HfNCl (P4/nmm, no. 129) by r²SCAN+D4 -> E_form -2.06 eV per atom
NbO2Cl (P4/nmm, no. 129) by r²SCAN+D4 -> E_form -2.40 eV per atom
Os3IrB4 (P-6m2, no. 187) by r²SCAN -> E_form -0.25 eV per atom
BeWO4 (F-43m, no. 216) by GGA-PBEsol -> E_form -2.36 eV per atom
ferroelectric LiTaO3 (R3c, no. 161) by r²SCAN+rVV10 -> E_form -2.98 eV per atom; vs lab value: formation enthalpy = -1419.2 kJ/mol (hexagonal, 298 K)
Pb2MgMoO6 (R3) by r²SCAN -> E_form -1.98 eV per atom
BiPtI (P-3m1, no. 164) by r²SCAN+rVV10 -> E_form -0.24 eV per atom
YIn(PO4)2 (I-4m2, no. 119) by r²SCAN -> E_form -2.75 eV per atom